Simulation summary

crystal, case, functional, remark, result
adlayer of NiCp on Ni-terminated δ-Ni2Si(100) (axes b < a < c), surface cell area 1.05 nm², optB88-vdW//rev-vdW-DF2, not checked against measurements; lies above a mixture of thinner and denser layers in rev-vdW-DF2, "mean reaction energy per adsorbate for forming the adlayer from Ni(s), CH4(g) and H2(g), at 2.9 nm⁻² 4.82 eV"
CN on NiSi(111) with mixed Ni/Si termination, surface cell area 1.16 nm², rev-vdW-DF2, not checked against measurements; the surface itself rearranges, "ΔE_f per adsorbate at θ = 8.6 nm⁻² (ref. CH4(g), NH3(g), H2(g)) 2.67 eV; ΔE_f per adsorbate at θ = 10.4 nm⁻² (ref. CH4(g), NH3(g), H2(g)) 2.92 eV"
NH2 adlayer on the Ni(111) surface, surface cell area 0.85 nm², r2SCAN+rVV10//rev-vdW-DF2, not checked against measurements, "mean reaction energy per adsorbate for forming the adlayer from NH3(g) and H2(g), at 9.4 nm⁻² -0.48 eV"
an adlayer of dmap on Al/Ni-terminated NiAl(110), "0.94 nm² cell, dmap: 1-dimethylamino-2-propoxide", optB88-vdW//rev-vdW-DF2, not checked against measurements, "E_form per adsorbate (average), coverage 1.1 nm⁻², gas-phase references CH4, H2O, NH3 and H2 2.74 eV; E_form per adsorbate (average), coverage 2.1 nm⁻², gas-phase references CH4, H2O, NH3 and H2 3.03 eV; E_form per adsorbate (average), coverage 3.2 nm⁻², gas-phase references CH4, H2O, NH3 and H2 3.19 eV; E_form per adsorbate (average), coverage 4.3 nm⁻², gas-phase references CH4, H2O, NH3 and H2 3.31 eV"
C2H5C5H4 overlayer on Co–Si-terminated CoSi(100), surface cell area 1.56 nm², RPBE//rev-vdW-DF2, not checked against measurements; lies above a mixture of thinner and denser layers in rev-vdW-DF2, "mean reaction energy per adsorbate for forming the adlayer from CH4(g) and H2(g), at 3.2 nm⁻² 8.59 eV"
layer of adsorbed SiCl on the Si-terminated PtSi(011) slab (axes labelled so that b < a < c), surface cell area 1.58 nm², r2SCAN+rVV10//rev-vdW-DF2, not checked against measurements; lies above a mixture of thinner and denser layers in rev-vdW-DF2, "ΔE_f per adsorbate at θ = 5.1 nm⁻² (ref. SiH4(g), HCl(g), H2(g)) -1.33 eV"
an adlayer of HCOO on Mo(111), 1.2 nm² cell, optB88-vdW//rev-vdW-DF2, "the surface itself rearranges; at best metastable in rev-vdW-DF2; a forced packing, past saturation", "ΔE_f per adsorbate at θ = 13.3 nm⁻² (ref. H2O(g), CH4(g), H2(g)) 1.29 eV"
C5H4Et adsorbed on Ir(111), surface cell area 1.03 nm², rev-vdW-DF2, not checked against measurements, "mean reaction energy per adsorbate for forming the adlayer from CH4(g) and H2(g), at 1.0 nm⁻² 4.65 eV; mean reaction energy per adsorbate for forming the adlayer from CH4(g) and H2(g), at 1.9 nm⁻² 4.83 eV; mean reaction energy per adsorbate for forming the adlayer from CH4(g) and H2(g), at 2.9 nm⁻² 5.13 eV"
atomic Ti adlayer on Si-terminated C49-TiSi2(021) (a < c < b), surface cell area 1.36 nm², r2SCAN+rVV10//rev-vdW-DF2, not checked against measurements; lies above a mixture of thinner and denser layers in rev-vdW-DF2; the program warned about an electronic state, "mean formation energy per adsorbate at 14.7 per nm², against Ti(s) -0.11 eV"
adsorbed layer of CH3O on Si-terminated TaSi2(10-12), surface cell area 1.53 nm², RPBE//rev-vdW-DF2, "not checked against measurements; the surface itself rearranges; may be far too high, as forms that rebuild the surface were set aside", "ΔE_f per adsorbate at θ = 11.8 nm⁻² (ref. CH4(g), H2O(g), H2(g)) 1.49 eV; ΔE_f per adsorbate at θ = 13.1 nm⁻² (ref. CH4(g), H2O(g), H2(g)) 1.75 eV; ΔE_f per adsorbate at θ = 13.8 nm⁻² (ref. CH4(g), H2O(g), H2(g)) 2.06 eV"
an adlayer of atomic F on Si-terminated hexagonal MoSi2(10-11), 1.07 nm² cell, rev-vdW-DF2, not checked against measurements; the surface itself rearranges, "ΔE_f per adsorbate at 3.7 nm^-2 vs. F2(g), mean -3.94 eV; ΔE_f per adsorbate at 7.5 nm^-2 vs. F2(g), mean -3.97 eV; ΔE_f per adsorbate at 11.2 nm^-2 vs. F2(g), mean -3.97 eV"
an adlayer of atomic C on Al-terminated Al3Ti(110), 1.4 nm² cell, r2SCAN+rVV10//rev-vdW-DF2, not checked against measurements; the surface itself rearranges; lies above a mixture of thinner and denser layers in rev-vdW-DF2, "mean reaction energy per adsorbate for forming the adlayer from CH4(g) and H2(g), at 2.1 nm⁻² 2.30 eV; mean reaction energy per adsorbate for forming the adlayer from CH4(g) and H2(g), at 4.3 nm⁻² 2.06 eV"
an adlayer of atomic Si on Cu(111), 0.9 nm² cell, RPBE//rev-vdW-DF2, at best metastable in rev-vdW-DF2, "mean reaction energy per adsorbate for forming the adlayer from SiH4(g) and H2(g), at 15.5 nm⁻² 0.02 eV; mean reaction energy per adsorbate for forming the adlayer from SiH4(g) and H2(g), at 16.6 nm⁻² 0.11 eV; mean reaction energy per adsorbate for forming the adlayer from SiH4(g) and H2(g), at 17.7 nm⁻² 0.19 eV"
an adlayer of dmap on Al-terminated θ-CuAl2(001), "1.83 nm² cell, dmap: 1-dimethylamino-2-propoxide", r2SCAN+rVV10//rev-vdW-DF2, not checked against measurements; lies above a mixture of thinner and denser layers in rev-vdW-DF2, "E_form per adsorbate (average), coverage 3.3 nm⁻², gas-phase references CH4, H2O, NH3 and H2 3.32 eV"
adsorbed layer of N(CH3)2 on Si-terminated Mo3Si(110), surface cell area 1.35 nm², optB88-vdW//rev-vdW-DF2, "not checked against measurements; a forced packing, past saturation", "ΔE_f per adsorbate at θ = 6.7 nm⁻² (ref. CH4(g), NH3(g), H2(g)) 1.89 eV; ΔE_f per adsorbate at θ = 7.4 nm⁻² (ref. CH4(g), NH3(g), H2(g)) 2.26 eV"
SiH3 adlayer on the Ru(0001) surface, surface cell area 1.02 nm², r2SCAN+rVV10//rev-vdW-DF2, "a forced packing, past saturation", "mean reaction energy per adsorbate for forming the adlayer from SiH4(g) and H2(g), at 7.9 nm⁻² -1.91 eV"
atomic Cl adlayer on Si-terminated tetragonal WSi2(112), surface cell area 1.24 nm², optB88-vdW//rev-vdW-DF2, "not checked against measurements; the surface itself rearranges; lies above a mixture of thinner and denser layers in rev-vdW-DF2; may be far too high, as forms that rebuild the surface were set aside", "ΔE_f per adsorbate at 11.3 nm^-2 vs. Cl2(g), mean -1.65 eV"
an adlayer of atomic I on Al-terminated γ-TiAl(110), 1.37 nm² cell, r2SCAN+rVV10//rev-vdW-DF2, not checked against measurements; the slab's lower magnetic state isn't used, "ΔE_f per adsorbate at 0.7 nm^-2 vs. I2(g), mean -1.56 eV; ΔE_f per adsorbate at 2.2 nm^-2 vs. I2(g), mean -1.57 eV; ΔE_f per adsorbate at 3.7 nm^-2 vs. I2(g), mean -1.58 eV"
SiCl adlayer on the Si-terminated HfSi(210) surface (b < c < a), surface cell area 1.07 nm², rev-vdW-DF2, not checked against measurements; at best metastable in rev-vdW-DF2, "ΔE_f per adsorbate at θ = 1.9 nm⁻² (ref. SiH4(g), HCl(g), H2(g)) -1.54 eV; ΔE_f per adsorbate at θ = 2.8 nm⁻² (ref. SiH4(g), HCl(g), H2(g)) -1.48 eV"
layer of adsorbed NH on the Si-terminated IrSi(011) slab (axes labelled so that b < a < c), surface cell area 1.57 nm², RPBE//rev-vdW-DF2, not checked against measurements; lies above a mixture of thinner and denser layers in rev-vdW-DF2, "mean reaction energy per adsorbate for forming the adlayer from NH3(g) and H2(g), at 2.5 nm⁻² 0.90 eV; mean reaction energy per adsorbate for forming the adlayer from NH3(g) and H2(g), at 5.1 nm⁻² 0.83 eV; mean reaction energy per adsorbate for forming the adlayer from NH3(g) and H2(g), at 7.6 nm⁻² 0.78 eV"
adlayer of Cp on Ru/Si-terminated CsCl-type RuSi(110), surface cell area 1.7 nm², rev-vdW-DF2, not checked against measurements, "mean reaction energy per adsorbate for forming the adlayer from CH4(g) and H2(g), at 0.6 nm⁻² 5.11 eV; mean reaction energy per adsorbate for forming the adlayer from CH4(g) and H2(g), at 1.2 nm⁻² 5.08 eV; mean reaction energy per adsorbate for forming the adlayer from CH4(g) and H2(g), at 1.8 nm⁻² 5.21 eV; mean reaction energy per adsorbate for forming the adlayer from CH4(g) and H2(g), at 2.4 nm⁻² 5.21 eV; mean reaction energy per adsorbate for forming the adlayer from CH4(g) and H2(g), at 2.9 nm⁻² 5.34 eV; mean reaction energy per adsorbate for forming the adlayer from CH4(g) and H2(g), at 3.5 nm⁻² 5.46 eV"
CN on Ti5Si3(0001) with mixed Si/Ti termination, surface cell area 1.44 nm², optB88-vdW//rev-vdW-DF2, not checked against measurements; the surface itself rearranges; at best metastable in rev-vdW-DF2; lies above a mixture of thinner and denser layers in rev-vdW-DF2; its magnetic state may differ from rev-vdW-DF2's, "ΔE_f per adsorbate at θ = 10.4 nm⁻² (ref. CH4(g), NH3(g), H2(g)) 2.00 eV"
Cl overlayer of adatoms on Al-terminated Al3Ta(110), surface cell area 1.4 nm², r2SCAN+rVV10//rev-vdW-DF2, "not checked against measurements; the surface itself rearranges; at best metastable in rev-vdW-DF2; lies above a mixture of thinner and denser layers in rev-vdW-DF2; may be far too high, as forms that rebuild the surface were set aside", "ΔE_f per adsorbate at 10.8 nm^-2 vs. Cl2(g), mean -2.08 eV; ΔE_f per adsorbate at 11.5 nm^-2 vs. Cl2(g), mean -2.00 eV"
C overlayer of adatoms on Si-terminated CoSi2(111), surface cell area 1.12 nm², rev-vdW-DF2, not checked against measurements; the surface itself rearranges, "mean reaction energy per adsorbate for forming the adlayer from CH4(g) and H2(g), at 0.9 nm⁻² 2.83 eV; mean reaction energy per adsorbate for forming the adlayer from CH4(g) and H2(g), at 9.9 nm⁻² 2.44 eV; mean reaction energy per adsorbate for forming the adlayer from CH4(g) and H2(g), at 13.5 nm⁻² 2.55 eV"